formula, symmetry, system, theory, result, experimental value
CdPbGeO4, Pmc21, +1.6% biaxial strain in the (100) plane, DFT (PBEsol), lowest ω_opt(Γ) (< 0 if imaginary) 55.25 cm-1, -
RhSn, P63/mmc, -, PET-OMAD-S (machine-learned potential), lowest ω_opt(Γ) (< 0 if imaginary) 145.5 cm-1, -
Cd3In2GaP3Se3, Cm, "+1.6% biaxial strain in the (010) plane, other dimensions held", HSE06 hybrid DFT, lowest ω_opt(Γ) (< 0 if imaginary) 50.85 cm-1, -
YPdP, P63/mmc, +1% biaxial strain in the (0001) plane, HISS, lowest ω_opt(Γ) (< 0 if imaginary) 30.34 cm-1, -
Ag2TeBr6, R-3, -, rVV10, lowest ω_opt(Γ) (< 0 if imaginary) 22.39 cm-1, -
Ru2Si, Fm-3m, -, DFT-LDA, lowest ω_opt(Γ) (< 0 if imaginary) 196.8 cm-1, -
NaGaIn2F6, R-3m, -, PET-MAD-S 1.6 (machine-learned potential), lowest ω_opt(Γ) (< 0 if imaginary) 40.52 cm-1, -
Y2Ir2Cu, Immm, -, DFT (PBEsol), lowest ω_opt(Γ) (< 0 if imaginary) 92.99 cm-1; total EPC strength λ 0.464; average distance an electron travels between collisions at 300 K 5.032 nm, -
InGa3Te3S, P3m1, at 0.5 GPa, rVV10, lowest ω_opt(Γ) (< 0 if imaginary) 19.11 cm-1, -
SnSi3, Pmmn, -, r2SCAN meta-GGA, lowest ω_opt(Γ) (< 0 if imaginary) 75.09 cm-1, -
TlNaTeBr4Cl2, C2, on the lattice of KNaTeBr4Cl2, r2SCAN meta-GGA, lowest ω_opt(Γ) (< 0 if imaginary) 11.53 cm-1, -
SiO2, C2, -, r2SCAN meta-GGA, "lowest ω_opt(Γ) (< 0 if imaginary) 49.06 cm-1; mean high-frequency relative permittivity 1.976; n_avg (long-wavelength limit, mean over directions) 1.406", "SiO2 (quartz, P3121): refractive index 1.553 (at 589.3 nm, 293 K); SiO2 (α-quartz, P3121): electronic permittivity 2.4"